Computed values

Formula  Method  η of the EFG at O  Unsigned quadrupole coupling constant (QCC) of O [MHz]  Highest ν_NQR(O) [MHz]
normal spinel Mg2SnO4  r2SCAN meta-GGA  0.00  5.94  1.78